Simulation summary

At the DFT (r2SCAN) level, N on As's site next to a vacancy of Ga in zinc-blende GaAs (space group F-43m) (charge -3) shows a Bader charge of Ga (mean over 3 atoms 2.6 Å from the defect's centre) of 0.94 e, a Bader charge of As (mean over 3 atoms 3.0 Å from the defect's centre) of -0.52 e, a Bader charge of As (one atom 4.0 Å from the defect's centre) of -0.69 e, a Bader charge of Ga (mean over 6 atoms 4.2 Å from the defect's centre) of 0.62 e and a Bader charge of As (mean over 3 atoms 4.8 Å from the defect's centre) of -0.69 e.
According to DFT (r2SCAN), a C-on-O substitution complexed with an O vacancy in monoclinic gallium(III) oxide (charge +2, on the O site with 4 Ga at 1.87 to 2.08 Å and the O site with 3 Ga at 1.84 to 1.94 Å, atom: Ga with 4 O at 1.88 to 2.19 Å and 1 C at 1.97 Å, 2.0 Å from the defect) has a Bader charge of Ga (ground state) of 1.73 e and a change in the Bader charge of Ga (from the perfect crystal) of -0.27 e.
At the r2SCAN on r2SCAN+rVV10 geometries level, a surface Ga atom (bonded to 3 O, and to F of the adsorbate; 1.2 Å below the adsorbate-free surface's top heavy atom) beside intact adsorbed WF6 on bare a-InGaZnO4 surface (adsorbate coverage of 0.86 per nm²) (remark: one small patch, and a learned potential made the glass; partly dissociated, with a bond stretched by over 18%; a bond of the surface opens) shows a Bader charge of Ga (ground state) of 1.99 e and a Bader charge of Ga (with the core hole, counting its charge) of 2.39 e.
According to DFT (r2SCAN), a S-on-N substitution complexed with interstitial N in wurtzite gallium(III) nitride (space group #186) (charge 0, atom: Ga with 3 N at 1.91 to 1.92 Å and 1 S at 2.16 Å, 2.2 Å from the defect) has a Bader charge of Ga (ground state) of 1.53 e and a change in the Bader charge of Ga (from the perfect crystal) of -0.08 e.